Calculated properties

At the HSE06 level, BiNbO4 (C2/c) shows an optical absorption threshold at 10 per micron of 3.931 eV, a R(589 nm) of 18.11 %, a refractive index n (λ = 589 nm) of 2.482, an extinction coefficient κ (λ = 589 nm) of 0.000, a refractive index n (λ = 193 nm) of 2.630 and an extinction coefficient κ (λ = 193 nm) of 1.358.
At the PBEsol+DMFT level, Fe4Pd3Ni (I4/mmm) (-0.8% biaxial strain in the (001) plane) shows a maximum dynamically screened moment of a d shell in the paramagnetic state of 2.561 μB and a maximum short-time (τ = 0) d-shell moment of 2.776 μB.